DFT results

HSE06 hybrid DFT gives B6P2AsSb3 (P3m1) a calculated widest gap near the Fermi level of 0.997 eV and a calculated gap between filled and empty levels of 0.997 eV.

HSE06 hybrid DFT predicts that Mn2Ge(10-10) (P63/mmc, no. 194) (7.1 Å slab) has a magnetic moment of 2.49 μB/atom.

r2SCAN meta-GGA predicts that Ta2Ni3Rh (Amm2, no. 38) has a density of states within about 0.4 eV of the Fermi level of 0.515 states/eV per atom.

HSE06 hybrid DFT predicts that the point defect Pd_i[0] in YPd2Sn (P63/mmc, no. 194) (periodic cell with 32 atoms) has a density of states within about 0.4 eV of the Fermi level of 0.384 states/eV per atom.

HSE06 hybrid DFT gives the point defect V_O[0] (2-fold site) in MgAuSe2O6 (P-1, no. 2) (periodic cell with 30 atoms) (remark: doubtful: the average over energy may be far from the value at the Fermi level itself, and can even change the other way) a density of states within about 0.4 eV of the Fermi level of 0.111 states/eV per atom.

MS0 gives RuRh8(100) (I4/mmm, no. 139) (16.0 Å slab) a work function of 4.40 eV.

HSE06 hybrid DFT predicts that ScNiSn(10-10) (P-62m, no. 189) (18.5 Å slab) has a work function of 3.68 eV.

DFT-LDA gives a (110) film of Ti3V (t ≈ 11 Å, outermost Ti atoms replaced with Ta) a density of states within about 0.2 eV of the Fermi level of 1.678 states/eV per atom.

MACE-MPA-0 (machine-learned potential) gives the point defect V_Mn[0] in Mn3Ir (Pm-3m, no. 221) (in the manganese-rich limit, using a cell of 32 atoms) a formation energy of 1.88 eV.

GW (G0W0@PBEsol) gives silver tetrathioarsenate (Ag3AsS4) (Pmn21, no. 31) a calculated gap between filled and empty levels of 0.959 eV.

TPSS predicts that Ra2TeH2(101) (I4/mmm, no. 139) (12.7 Å slab) has an ionization potential of 2.60 eV.

vdW-DF3-opt1 gives the (110) surface of RuSn (Pm-3m) (18.1 Å film) a work function of 4.82 eV.

r²SCAN+SOC predicts that the point defect V_Zn[0] in YZnGa2 (P4/mmm, no. 123) (periodic cell with 32 atoms) has a density of states within about 0.4 eV of the Fermi level of 0.360 states/eV per atom.

r2SCAN meta-GGA gives a neutral Fe-on-Ni antisite (next to 4 Fe, 4 Ni and 4 Pt) in Fe3Pt2Ni3 (Pmmm) (32-atom cell) a mean outward shift of the defect site's first shell of neighbours of 0.016 Å and a largest shift of a host atom of 0.035 Å.

PET-OMat-S (machine-learned potential) gives Sr5Zn2 (C2/c, no. 15) a volume of 41.8 Å³/atom.

DFT (PBEsol) predicts that Hf2V3Fe (P63/mmc, no. 194) has a bulk modulus of 178 GPa.

r²SCAN+D3(BJ) predicts that a neutral Ag vacancy in Rb2AgAuH6 (I4/mmm) (40-atom cell, from the pure elements) has a formation energy of 1.60 eV.

DFT (PBEsol) gives Fe2CoPt3 (Cmmm) a lowest optical phonon at the zone centre (negative if imaginary) of 78.87 cm⁻¹.

r2SCAN meta-GGA gives Ca2Rh4NiB4 (Fmmm, no. 69) (remark: doubtful: the average over energy may be far from the value at the Fermi level itself, and can even change the other way) a density of states within about 0.4 eV of the Fermi level of 0.172 states/eV per atom.

r2SCAN meta-GGA predicts that a neutral Zn vacancy (site 2 of 3) in PtZn3 (C2/m) (32-atom cell) has a mean outward shift of the defect site's first shell of neighbours of -0.049 Å and a largest shift of a host atom of 0.135 Å.

MS1 gives a sheet of InSiS3 (P-31m, no. 162) (3L) an electron affinity of 4.29 eV.

DFT (PBEsol) predicts that La2Pd4InAl (P-3m1, no. 164) has an elastic constant C33 of 123.7 GPa, an elastic constant C44 of 34.70 GPa, a Poisson's ratio (Hill average) of 0.339, a longitudinal speed of sound in a polycrystal of 4.089 km/s, a transverse speed of sound in a polycrystal of 2.020 km/s and an elastic Debye temperature of 245.8 K.

r2SCAN meta-GGA gives Cu5Ge (Cmmm, no. 65) a volume of 12.0 Å³/atom.

OFR2 predicts that a neutral Al vacancy in SrMg6Al2 (P4/mmm) (72-atom cell) has a density of states within about 0.4 eV of the Fermi level of 0.443 states/eV per atom.

r²SCAN+SOC gives the point defect Bi_Pd in TaPd (P4/nmm, no. 129) (1 out of 16) (remark: doubtful: it includes the strain energy of another functional's geometry) a substitution energy of 2.53 eV.

HSE06 hybrid DFT gives InGaB2As4 (P1) a formation energy of -0.05 eV/atom.

DFT (PBEsol) predicts that FrLuS2(11-20) (R-3m, no. 166) (6.0 Å slab) has a calculated smallest direct gap of 1.690 eV.

r2SCAN meta-GGA gives the point defect Ti_Mo in Chevrel-phase SrMo6Se8 (1 out of 12) a lattice constant a of 9.693 Å, a lattice constant c of 12.10 Å, a mean distance from the doped site to its 9 nearest neighbours of 2.775 Å and a change in volume per atom of 0.350 %.

PET-OMAD-S+D3(BJ) (machine-learned potential) predicts that In5Ga3TeSe7 (Pm, no. 6) has a shear modulus (Hill average) of 17.35 GPa, a Young's modulus (Hill average) of 44.61 GPa and a Poisson's ratio (Hill average) of 0.286.

HSE03 gives Pb4SSe2Te(11-20) (R3m, no. 160) (6.5 Å slab) an electron affinity of 3.83 eV.

HSE06 hybrid DFT predicts that In substituting for Ta in Ba2LaTaO6 (C2/m) (1 in 4) (remark: doubtful: a hybrid seldom loses a moment, so this one has probably kept a false state from its start) has a calculated widest gap near the Fermi level of 4.637 eV, a calculated gap between filled and empty levels of 0.000 eV, a net spin moment of the cell of 0.001 μB and a largest spin moment on one atom of 0.027 μB.

PBEsol+D3 predicts that the point defect In_Zn (next to 4 Se) in HgZn2Se2Te (P3m1, no. 156) (1 out of 8) has a calculated gap between filled and empty levels of 0.000 eV.